Simulation summary

KZnPuS₃ (Cmcm) was studied in hybrid DFT (HSE06), where its calculated smallest valence-to-conduction band separation at the same k-point equals 2.36 eV. Within DFT (r2SCAN), Ca₂ZnSi₂ (C2/m) is found to have a bulk modulus of 56 GPa. Within DFT (r2SCAN), Hf₃Zr₃CoAl₂ (P-62m) is found to have an Al 3p orbital occupancy per atom of 2.4 and an occupied Al 3p band center relative to the Fermi level of -1.98 eV. Ca₂Ni₄IrSb₃ (P-4m2) was studied in DFT (r2SCAN), where its mean net atomic charge of Ca from Bader analysis equals 1.42 e, its mean net atomic charge of Ni from Bader analysis equals -0.29 e, its mean net atomic charge of Ir from Bader analysis equals -0.88 e and its mean net atomic charge of Sb from Bader analysis equals -0.27 e. Within r2SCAN+rVV10, Ag2ReCl7 (C2/c) is found to have a magnetization M of 0.20 μB per atom. Rb₂VSe₂S (C2/m) was studied in r2SCAN+rVV10 shifted to the HSE06 gap, where its long-wavelength refractive index equals 2.15, its optical permittivity ε_opt equals 4.60, its n at 589 nm equals 2.36, its long-wavelength Δn equals 0.320, its birefringence value (Δn) at λ = 589 nm equals 0.523 and its photon energy at which the direct absorption coefficient reaches 1 μm⁻¹ equals 2.17 eV. Within DFT (r2SCAN), Sc₂IrGa₆ (Cmmm) is found to have a C_abs/V of a small sphere in water (400–700 nm) of 14 μm²/μm³ and a C_abs/V of a small sphere in water (700–1350 nm) of 4.6 μm²/μm³. Within DFT (r2SCAN), CaCdSn (P-62m) is found to have an interband contribution to ε2 at 3 eV of 16 and an interband contribution to ε2 at 5 eV of 4.3.